Compound; Symmetry; Theory; Remark; Energy of mixing from La4Zn3Ga and Y4Zn3Ga in the R-3m structure [meV/atom]
La3YZn3Ga; R3m; r2SCAN+SOC; doubtful: it includes the strain energy of another functional's geometry; 15.93